Computed values

PBEsol on r2SCAN geometries predicts that Ir migration by the vacancy mechanism in Ag (Fm-3m) (on Ag's site, paired with a vacancy of Ag) (remark: the same calculation in r2SCAN missed its lab check on differences between solutes) has an activation energy of diffusion with equilibrium vacancies of 2.50 eV and an activation energy of diffusion at a fixed vacancy concentration of 1.51 eV.
DD-PBE0 on HSE06 geometries predicts that the Hf_{Zr}-Si_{Zr} associate in monoclinic zirconia (charge -1, spin 1/2, about C1 symmetry, nucleus: Zr with 7 O at 2.03 to 2.31 Å, 2.93 Å from the atom with the most spin) has a quadrupole coupling eQVzz/h of ⁹¹Zr of -24.4 MHz and a net spin on the atom (in its Voronoi cell) of 0.002 electrons.